HfO₂(210) (polar orthorhombic hafnia type) covered by Pt(001) by r2SCAN+rVV10 with HSE06 band edges → Ec − EF at the interface 3.65 eV [observed: Pt on HfO2: Schottky barrier for electrons 3.3 eV (film, from band gap minus valence band offset, XPS)]
cubic CoSi₂(111) deposited on rhombohedral Ga₂O₃(0001) by r2SCAN+rVV10 with HSE06 band edges (remark: this method failed a lab check: a barrier's change between two metals on one substrate) → Ec − EF at the interface 0.59 eV, EF − Ev at the interface 4.04 eV
Co-for-Ni substitution at the NiSi/Si interface, NiSi(101) ∥ Si(111), 1.95·10¹⁴ at./cm² by HSE06 hybrid DFT (remark: an idealized interface; the same calculation in r2SCAN failed its lab check) → Schottky barrier height for electrons 0.57 eV, Schottky barrier height to p-type material, φBp 0.59 eV
trigonal Ti₆O(0001) deposited on cubic C(111) by r2SCAN+rVV10 with HSE06 band edges (remark: this method failed a lab check: a barrier's change between two metals on one substrate) → Ec − EF at the interface 4.17 eV, EF − Ev at the interface 1.13 eV
Pm-3m LaPd3(110) on R3m BaTiO3(11-20) by r2SCAN+rVV10 with HSE06 band edges (remark: this method failed a lab check: a barrier's change between two metals on one substrate) → Ec − EF at the interface 0.27 eV, EF − Ev at the interface 3.40 eV
Ni3Si on Si(110), with segregated B by r2SCAN with HSE06 band edges (remark: this method failed its lab check) → Ec − EF at the interface 0.65 eV, EF − Ev at the interface 0.47 eV
WN contact to SiGe(001) by r2SCAN with HSE06 band edges (remark: this method failed its lab check) → Ec − EF at the interface 0.61 eV, EF − Ev at the interface 0.42 eV
scheelite-type CaWO₄(112) covered by Ir(001) by r2SCAN+rVV10 with HSE06 band edges → Ec − EF at the interface 1.96 eV
cubic NiAl(110) deposited on monoclinic GaTe(201̄) by r2SCAN+rVV10 with HSE06 band edges (remark: this method failed a lab check: a barrier's change between two metals on one substrate) → Ec − EF at the interface 0.76 eV, EF − Ev at the interface 0.89 eV
4H-SiC channel with an a-Al₀.₇Be₀.₃O₁.₃₅ dielectric by r2SCAN with hybrid band edges (remark: a learned potential made the glass; this method failed a lab check: barrier for electrons) → ΔEc (insulator relative to the semiconductor) 1.214 eV
V₃Si contact to Si(111), with La segregation by r2SCAN with HSE06 band edges (remark: this method failed its lab check) → Ec − EF at the interface 0.29 eV, EF − Ev at the interface 0.83 eV
WGe₂ contact to 4H-SiC(0001) by r2SCAN with HSE06 band edges (remark: this method failed its lab check) → Ec − EF at the interface 1.56 eV, EF − Ev at the interface 1.58 eV
RhGe contact to Si(110) by r2SCAN with HSE06 band edges → Ec − EF at the interface 0.63 eV, EF − Ev at the interface 0.49 eV
NbSi₂ contact to AlSb(110) by r2SCAN with HSE06 band edges (remark: this method failed a lab check: a barrier's change between two contacts on one III–V crystal; this method failed a lab check: a barrier's change between two nitrides or other such compounds on Si or Ge) → Ec − EF at the interface 0.92 eV, EF − Ev at the interface 0.65 eV
body-centered cubic K(111) deposited on t-ZrO₂(101) by r2SCAN+rVV10 with HSE06 band edges (remark: this method failed a lab check: a barrier's change between two metals on one substrate) → Ec − EF at the interface 0.32 eV, EF − Ev at the interface 5.37 eV
NiAl contact to 4H-SiC(0001) by r2SCAN with HSE06 band edges (remark: this method failed its lab check) → Ec − EF at the interface 1.27 eV, EF − Ev at the interface 1.87 eV [observed: NiAl on SiC (6H): Schottky barrier for holes 1.37 eV (p-type, I-V)]
Dy contact to In₂AsP(110) by r2SCAN with HSE06 band edges (remark: this method failed a lab check: a barrier's change between two contacts on one III–V crystal; this method failed a lab check: a barrier's change between two nitrides or other such compounds on Si or Ge; 4f levels left out) → Ec − EF at the interface -0.19 eV, EF − Ev at the interface 0.94 eV
Hf(0001) on YOF(0001) (rhombohedral oxyfluoride structure) by r2SCAN+rVV10 with HSE06 band edges → Ec − EF at the interface 1.77 eV
GaN channel with an a-Ta₀.₈Nb₀.₂O₂.₅ dielectric by r2SCAN with hybrid band edges (remark: a learned potential made the glass; this method failed a lab check: barrier for electrons) → ΔEc (insulator relative to the semiconductor) 1.157 eV
oP₁₀-CrB₄(101) deposited on hexagonal InN(101̄0) by r2SCAN+rVV10 with HSE06 band edges (remark: this method failed a lab check: a barrier's change between two metals on one substrate) → Ec − EF at the interface -0.75 eV, EF − Ev at the interface 1.44 eV
TaNi₂Ga contact to α-Ga₂O₃(0001) by r2SCAN with HSE06 band edges (remark: this method failed its lab check) → Ec − EF at the interface 1.02 eV, EF − Ev at the interface 3.60 eV
HfGe2 on AlN(000-1) by r2SCAN with HSE06 band edges (remark: this method failed its lab check) → Ec − EF at the interface 2.97 eV, EF − Ev at the interface 2.64 eV
rock salt-type CaO(001) covered by Fe(110) by r2SCAN+rVV10 with HSE06 band edges → Ec − EF at the interface 1.86 eV
Gd on AlSb(110) by r2SCAN with HSE06 band edges (remark: this method failed a lab check: a barrier's change between two contacts on one III–V crystal; this method failed a lab check: a barrier's change between two nitrides or other such compounds on Si or Ge; 4f levels left out) → Ec − EF at the interface 0.79 eV, EF − Ev at the interface 0.79 eV